Calculated properties

[LC-ωPBE-D3(BJ)/SMD//B3LYP-D4] breaking of the Ta-O bond in a cluster model of Ta2O5, TaO(OH)2-OTaO(OH)2, on reaction with HF2⁻ in the aqueous phase, 1 extra explicit water, etchant concentration 1 mol dm⁻³, route on which the metal binds the new group first (remark: this method missed its lab check; includes the metal's uptake of water; the metal may hold too few waters; with so few waters the separated reactants lie too high, so the etchant seems too reactive; forms with a further bridge, which can be much lower, were left out): Gibbs energy of the reactant complex relative to the separated reactants (25 °C) = -11.2 kJ/mol, Gibbs energy of the first transition state relative to the separated reactants (Ta-F forms, 25 °C) = -7.0 kJ/mol, Gibbs energy of the first intermediate relative to the separated reactants (with the bond whole and a new group other than water on the metal, 25 °C) = -75.7 kJ/mol, Gibbs energy of the second transition state relative to the separated reactants (Ta-F forms and H transfer, 25 °C) = -52.3 kJ/mol, Gibbs energy of the second intermediate relative to the separated reactants (with the bond whole and a new group other than water on the metal, 25 °C) = -124.1 kJ/mol, Gibbs energy of the third transition state relative to the separated reactants (Ta-O breaks, 25 °C) = -61.1 kJ/mol
[ωB97M-V/SMD//B3LYP-D4] the aqueous cleavage of the Si-Ge bond of Si(GeH3)2(OH)-GeH3 (a cluster model of SiGe) by HF with H3O⁺, 3 further explicit waters, etchant at 1 mol/L, its parts already together, associative path (remark: this method missed its lab check): Gibbs energy of the reactant complex relative to the separated reactants (25 °C) = 18.5 kJ/mol, Gibbs energy of the first transition state relative to the separated reactants (Si-F forms and H transfer, 25 °C) = 38.7 kJ/mol, Gibbs energy of the first intermediate relative to the separated reactants (adduct, 25 °C) = 30.2 kJ/mol, Gibbs energy of the second transition state relative to the separated reactants (Si-Ge breaks and H transfer, 25 °C) = 102.5 kJ/mol, Gibbs energy of the second intermediate relative to the separated reactants (with the bond broken and a new group on the center, 25 °C) = 86.1 kJ/mol, Gibbs energy of the product complex relative to the separated reactants (25 °C) = -75.7 kJ/mol
[LC-ωPBE-D3(BJ)/SMD//B3LYP-D4] Si–N bond rupture upon HF attack on the silicon nitride model compound Si(NH2)3-NH2 in aqueous media, explicit solvation by 6 further H2O, 1 mol dm⁻³ etchant, by an associative mechanism (remark: this method missed its lab check): Gibbs energy of the reactant complex relative to the separated reactants (25 °C) = -12.0 kJ/mol, Gibbs energy of the first transition state relative to the separated reactants (Si-F forms, 25 °C) = 11.8 kJ/mol, Gibbs energy of the intermediate relative to the separated reactants (adduct, 25 °C) = -45.8 kJ/mol, Gibbs energy of the second transition state relative to the separated reactants (Si-N breaks, 25 °C) = -22.0 kJ/mol, Gibbs energy of the product complex relative to the separated reactants (25 °C) = -97.6 kJ/mol
[DLPNO-CCSD(T)/CBS//B3LYP-D4 plus ωB97M-V/SMD solvation] aqueous-phase reaction of OH⁻ with SiH2(SiH3)-SiH3 (Si cluster model) that breaks the Si-Si bond, no added explicit waters, c(etchant) = 1 mol dm⁻³, via an associative pathway (remark: this method missed its lab check; with so few waters the separated reactants lie too high, so the etchant seems too reactive): Gibbs energy of the reactant complex relative to the separated reactants (25 °C) = 15.4 kJ/mol, Gibbs energy of the first transition state relative to the separated reactants (Si-O forms, 25 °C) = 31.6 kJ/mol, Gibbs energy of the first intermediate relative to the separated reactants (adduct, 25 °C) = -12.9 kJ/mol, Gibbs energy of the second intermediate relative to the separated reactants (with the bond broken and a new group on the center, 25 °C) = -17.8 kJ/mol, Gibbs energy of the third transition state relative to the separated reactants (H transfer, 25 °C) = -5.9 kJ/mol, Gibbs energy of the product complex relative to the separated reactants (25 °C) = -87.9 kJ/mol
[ωB97M-V/C-PCM//B3LYP-D4] the aqueous cleavage of the Si-N bond of Si(OH)2F-NHSiH3 (a cluster model of silicon nitride) by two HF, 3 further explicit waters, etchant at 1 mol/L, its parts already together, associative path (remark: this method missed its lab check): Gibbs energy of the reactant complex relative to the separated reactants (25 °C) = 21.9 kJ/mol, Gibbs energy of the first transition state relative to the separated reactants (Si-F forms, 25 °C) = 45.6 kJ/mol, Gibbs energy of the intermediate relative to the separated reactants (adduct, 25 °C) = -8.9 kJ/mol, Gibbs energy of the second transition state relative to the separated reactants (Si-N breaks, 25 °C) = 3.8 kJ/mol, Gibbs energy of the product complex relative to the separated reactants (25 °C) = -65.6 kJ/mol
[r²SCAN-D4/SMD//B3LYP-D4] cleavage of the Si–O bond by HF in water for the Si(OSiH3)2(OH)-OSiH3 cluster model of SiO2, explicit solvation by 3 further H2O, 1 mol dm⁻³ etchant, by an associative mechanism (remark: this method missed its lab check): Gibbs energy of the reactant complex relative to the separated reactants (25 °C) = 17.3 kJ/mol
[ωB97M-V/SMD//B3LYP-D4] NH3-mediated hydrolytic rupture of the Si-H bond in Si(OSiH3)2(SiH3)-H (aq), a cluster model of the native oxide on Si, explicit solvation by 3 further H2O, 1 mol dm⁻³ etchant, by an associative mechanism (remark: this method missed its lab check): Gibbs energy of the reactant complex relative to the separated reactants (25 °C) = 35.9 kJ/mol, Gibbs energy of the first transition state relative to the separated reactants (Si-O forms and H transfer, 25 °C) = 47.0 kJ/mol, Gibbs energy of the intermediate relative to the separated reactants (adduct, 25 °C) = 29.6 kJ/mol, Gibbs energy of the second transition state relative to the separated reactants (Si-H breaks and H transfer, 25 °C) = 64.0 kJ/mol, Gibbs energy of the product complex relative to the separated reactants (25 °C) = -77.3 kJ/mol
[DLPNO-CCSD(T)/CBS//B3LYP-D4 plus ωB97M-V/SMD solvation] Si–N bond-breaking reaction of SiH(OH)2-NHSiH3 (a cluster representing silicon nitride) with F⁻ and NH4⁺ in water, 3 more waters included explicitly, 1 mol dm⁻³ etchant with its components already associated, proceeds associatively (remark: this method missed its lab check): Gibbs energy of the reactant complex relative to the separated reactants (25 °C) = 21.8 kJ/mol, Gibbs energy of the first transition state relative to the separated reactants (Si-F forms, 25 °C) = 40.7 kJ/mol, Gibbs energy of the first intermediate relative to the separated reactants (adduct, 25 °C) = 31.2 kJ/mol, Gibbs energy of the second transition state relative to the separated reactants (H transfer, 25 °C) = 63.2 kJ/mol, Gibbs energy of the second intermediate relative to the separated reactants (adduct, 25 °C) = 13.4 kJ/mol, Gibbs energy of the third transition state relative to the separated reactants (Si-N breaks and H transfer, 25 °C) = 21.4 kJ/mol
[ωB97M-V/C-PCM//B3LYP-D4] Si(SiH3)3–Br + HF reaction in water (Si–Br cleavage, cluster model of Si following a halogen etch), explicit solvation by 4 further H2O, 1 mol dm⁻³ etchant, by an associative mechanism (remark: this method missed its lab check): Gibbs energy of the reactant complex relative to the separated reactants (25 °C) = 32.9 kJ/mol, Gibbs energy of the intermediate relative to the separated reactants (adduct, 25 °C) = 1.4 kJ/mol, Gibbs energy of the product complex relative to the separated reactants (25 °C) = -15.5 kJ/mol
[ωB97M-V/C-PCM//B3LYP-D4] the aqueous cleavage of the Zr-O bond of Zr(OH)3-OZr(OH)3 (a cluster model of ZrO2) by HF2⁻, 6 further explicit waters, etchant at 1 mol/L, a path on which the metal first binds the new group (remark: this method missed its lab check; includes the metal's uptake of water; the metal may hold too few waters; forms with a further bridge, which can be much lower, were left out): Gibbs energy of the reactant complex relative to the separated reactants (25 °C) = -146.5 kJ/mol, Gibbs energy of the first transition state relative to the separated reactants (Zr-F forms, 25 °C) = -122.3 kJ/mol, Gibbs energy of the first intermediate relative to the separated reactants (with the bond whole and a new group other than water on the metal, 25 °C) = -174.8 kJ/mol, Gibbs energy of the second transition state relative to the separated reactants (Zr-F forms, 25 °C) = -156.8 kJ/mol, Gibbs energy of the second intermediate relative to the separated reactants (with the bond whole and a new group other than water on the metal, 25 °C) = -206.8 kJ/mol, Gibbs energy of the third transition state relative to the separated reactants (Zr-O forms and Zr-O breaks, 25 °C) = -152.5 kJ/mol
[ωB97M-V/C-PCM//B3LYP-D4] the aqueous cleavage of the Si-O bond of Si(CH2CH2CF3)(CH3)2-OSiH3 (a cluster model of a silylated oxide or low-k film) by HF with H3O⁺, 3 further explicit waters, etchant at 1 mol/L, its parts already together, direct path with no adduct (remark: this method missed its lab check): Gibbs energy of the reactant complex relative to the separated reactants (25 °C) = 39.1 kJ/mol, Gibbs energy of the transition state relative to the separated reactants (Si-F forms, Si-O breaks and 3 H transfers, 25 °C) = 85.7 kJ/mol, Gibbs energy of the product complex relative to the separated reactants (25 °C) = 15.4 kJ/mol
[ωB97M-V/C-PCM//B3LYP-D4] aqueous acid attack by H3O⁺ on cluster-modeled InP (In(OH)2(H2O)-PH2) with hydrolytic In-P bond rupture, no added explicit waters, c(etchant) = 1 mol dm⁻³, via hydrolysis (remark: this method missed its lab check; includes the metal's uptake of water; the metal may hold too few waters; with so few waters the separated reactants lie too high, so the etchant seems too reactive): Gibbs energy of the reactant complex relative to the separated reactants (25 °C) = -117.7 kJ/mol, Gibbs energy of the first transition state relative to the separated reactants (2 H transfers, 25 °C) = 3.5 kJ/mol, Gibbs energy of the intermediate relative to the separated reactants (with the bond whole and no new group other than water on the metal, 25 °C) = -74.2 kJ/mol, Gibbs energy of the product complex relative to the separated reactants (25 °C) = -30.9 kJ/mol
[r²SCAN-D4/SMD//B3LYP-D4] the aqueous oxidation of the Si-C bond of Si(OH)F2-CH3 (a cluster model of a low-k organosilicate) by peracetic acid, 3 further explicit waters, etchant at 1 mol/L, multistep oxidation (remark: this method missed its lab check): Gibbs energy of the reactant complex relative to the separated reactants (25 °C) = 16.8 kJ/mol, Gibbs energy of the first transition state relative to the separated reactants (2 Si-O bonds form and 3 H transfers, 25 °C) = 85.5 kJ/mol, Gibbs energy of the intermediate relative to the separated reactants (adduct, 25 °C) = 48.0 kJ/mol, Gibbs energy of the second transition state relative to the separated reactants (C-O forms, Si-C breaks and O-O breaks, 25 °C) = 78.6 kJ/mol, Gibbs energy of the product complex relative to the separated reactants (25 °C) = -312.8 kJ/mol
[ωB97M-V/C-PCM//B3LYP-D4] the aqueous oxidation of the Si-H bond of Si(OSiH3)2(SiH3)-H (a cluster model of silicon's native oxide) by H2O2 with F⁻, 3 further explicit waters, etchant at 1 mol/L, its parts already together, multistep oxidation (remark: this method missed its lab check): Gibbs energy of the reactant complex relative to the separated reactants (25 °C) = 39.8 kJ/mol, Gibbs energy of the first transition state relative to the separated reactants (Si-O forms and H transfer, 25 °C) = 50.3 kJ/mol, Gibbs energy of the intermediate relative to the separated reactants (adduct, 25 °C) = 36.5 kJ/mol, Gibbs energy of the second transition state relative to the separated reactants (H-O forms, Si-H breaks, O-O breaks and H transfer, 25 °C) = 85.0 kJ/mol, Gibbs energy of the product complex relative to the separated reactants (25 °C) = -433.2 kJ/mol
[LC-ωPBE-D3(BJ)/SMD//B3LYP-D4] H3PO4-assisted hydrolysis of the Si–N bond in the SiCN cluster model Si(OH)3-N(CH3)SiH3 in aqueous solution, explicit solvation by 3 further H2O, 1 mol dm⁻³ etchant, by an associative mechanism (remark: this method missed its lab check): Gibbs energy of the reactant complex relative to the separated reactants (25 °C) = 11.5 kJ/mol, Gibbs energy of the first transition state relative to the separated reactants (Si-O forms, 25 °C) = 33.4 kJ/mol, Gibbs energy of the first intermediate relative to the separated reactants (adduct, 25 °C) = 19.8 kJ/mol, Gibbs energy of the second intermediate relative to the separated reactants (adduct, 25 °C) = 18.5 kJ/mol, Gibbs energy of the product complex relative to the separated reactants (25 °C) = -53.2 kJ/mol
[ωB97M-V/SMD//B3LYP-D4] GeH2(GeH3)-GeH3 germanium cluster model with its Ge-Ge bond oxidized by peroxyacetic acid and HF in aqueous solution, concerted oxidation pathway, 3 extra explicit waters, 1 mol L⁻¹ pre-associated etchant (remark: this method missed its lab check): Gibbs energy of the reactant complex relative to the separated reactants (25 °C) = 22.7 kJ/mol
[LC-ωPBE-D3(BJ)/SMD//B3LYP-D4] the aqueous cleavage of the Ga-N bond of GaCl2(H2O)-NH2 (a cluster model of GaN) by H3PO4, 3 further explicit waters, etchant at 1 mol/L, a path on which the metal first binds the new group (remark: this method missed its lab check; includes the metal's uptake of water; the metal may hold too few waters): Gibbs energy of the reactant complex relative to the separated reactants (25 °C) = 14.7 kJ/mol, Gibbs energy of the intermediate relative to the separated reactants (with the bond whole and a new group other than water on the metal, 25 °C) = -2.0 kJ/mol, Gibbs energy of the second transition state relative to the separated reactants (Ga-N breaks, 25 °C) = 41.5 kJ/mol
[ωB97M-V/C-PCM//B3LYP-D4] Si-O cleavage by aqueous HF/CH3COOH in a Si(OH)2F-OSiH3 cluster representing SiO2, 3 more waters included explicitly, 1 mol dm⁻³ etchant with its components already associated, proceeds associatively (remark: this method missed its lab check): Gibbs energy of the reactant complex relative to the separated reactants (25 °C) = 17.6 kJ/mol
[PBE0-D3(BJ)/SMD//B3LYP-D4] the aqueous cleavage of the Si-O bond of Si(OSiH3)2(O⁻)-OSiH3 (a cluster model of SiO2 in an alkali) by OH⁻, 3 further explicit waters, etchant at 1 mol/L, associative path (remark: this method missed its lab check; continuum solvation is poor at so high a charge): Gibbs energy of the reactant complex relative to the separated reactants (25 °C) = 25.5 kJ/mol, Gibbs energy of the first transition state relative to the separated reactants (Si-O forms and H transfer, 25 °C) = 81.1 kJ/mol, Gibbs energy of the intermediate relative to the separated reactants (adduct, 25 °C) = 39.5 kJ/mol, Gibbs energy of the second transition state relative to the separated reactants (Si-O breaks, 25 °C) = 51.0 kJ/mol, Gibbs energy of the product complex relative to the separated reactants (25 °C) = -10.5 kJ/mol
[ωB97M-V/SMD//B3LYP-D4] cleavage of the Ge–O bond by HF in water for the Ge(OH)3-OGe(OH)3 cluster model of GeO2, explicit solvation by 6 further H2O, 1 mol dm⁻³ etchant, by an associative mechanism (remark: this method missed its lab check): Gibbs energy of the reactant complex relative to the separated reactants (25 °C) = 12.6 kJ/mol, Gibbs energy of the first transition state relative to the separated reactants (Ge-F forms, 25 °C) = 19.9 kJ/mol, Gibbs energy of the first intermediate relative to the separated reactants (adduct, 25 °C) = 6.7 kJ/mol, Gibbs energy of the second transition state relative to the separated reactants (H transfer, 25 °C) = 10.1 kJ/mol, Gibbs energy of the second intermediate relative to the separated reactants (adduct, 25 °C) = 7.3 kJ/mol, Gibbs energy of the third transition state relative to the separated reactants (Ge-O breaks, 25 °C) = 14.8 kJ/mol
[ωB97M-V/C-PCM//B3LYP-D4] the aqueous cleavage of the Si-O bond of Si-OH at a corner of the cage Si4O6, whose other corners bear H (a cluster model of SiO2) by HF, 3 further explicit waters, etchant at 1 mol/L, associative path (remark: this method missed its lab check): Gibbs energy of the reactant complex relative to the separated reactants (25 °C) = 24.2 kJ/mol, Gibbs energy of the third transition state relative to the separated reactants (Si-O breaks, 25 °C) = 38.0 kJ/mol
[LC-ωPBE-D3(BJ)/SMD//B3LYP-D4] aqueous cleavage of the Sn-O bond of Sn(CH3)2(OH)-OSn(OH)2CH3 (a cluster model of a tin-oxo resist) by H2O2 (keeping its O-O bond), microsolvated by 3 extra waters, 1 mol/L etchant, metal binds the entering ligand first (remark: this method missed its lab check; includes the metal's uptake of water; the metal may hold too few waters; forms with a further bridge, which can be much lower, were left out): Gibbs energy of the reactant complex relative to the separated reactants (25 °C) = -3.0 kJ/mol, Gibbs energy of the first transition state relative to the separated reactants (Sn-O forms and H transfer, 25 °C) = 16.9 kJ/mol, Gibbs energy of the intermediate relative to the separated reactants (with the bond whole and a new group other than water on the metal, 25 °C) = -5.2 kJ/mol, Gibbs energy of the product complex relative to the separated reactants (25 °C) = 5.8 kJ/mol
[PBE0-D3(BJ)/SMD//B3LYP-D4] the aqueous cleavage of the Hf-N bond of HfF3-NH2 (a cluster model of the oxidised surface of a nitride of Hf) by HF, 3 further explicit waters, etchant at 1 mol/L, a path on which the metal first binds the new group (remark: this method missed its lab check; includes the metal's uptake of water; the metal may hold too few waters): Gibbs energy of the reactant complex relative to the separated reactants (25 °C) = -146.1 kJ/mol, Gibbs energy of the first transition state relative to the separated reactants (Hf-F forms and H transfer, 25 °C) = -93.5 kJ/mol, Gibbs energy of the intermediate relative to the separated reactants (with the bond whole and a new group other than water on the metal, 25 °C) = -179.0 kJ/mol, Gibbs energy of the second transition state relative to the separated reactants (Hf-N breaks, 25 °C) = -127.5 kJ/mol, Gibbs energy of the product complex relative to the separated reactants (25 °C) = -186.2 kJ/mol
[LC-ωPBE-D3(BJ)/SMD//B3LYP-D4] attack of two HF on the Si–O bond of Si(OH)3-OB(OH)2 (borosilicate glass cluster model) in water, 3 more waters included explicitly, 1 mol dm⁻³ etchant with its components already associated, proceeds associatively (remark: this method missed its lab check): Gibbs energy of the reactant complex relative to the separated reactants (25 °C) = 25.6 kJ/mol, Gibbs energy of the first transition state relative to the separated reactants (Si-F forms and 3 H transfers, 25 °C) = 59.4 kJ/mol, Gibbs energy of the first intermediate relative to the separated reactants (adduct, 25 °C) = 39.0 kJ/mol, Gibbs energy of the second intermediate relative to the separated reactants (adduct, 25 °C) = 35.4 kJ/mol, Gibbs energy of the third transition state relative to the separated reactants (Si-O breaks, 25 °C) = 47.7 kJ/mol, Gibbs energy of the product complex relative to the separated reactants (25 °C) = 13.7 kJ/mol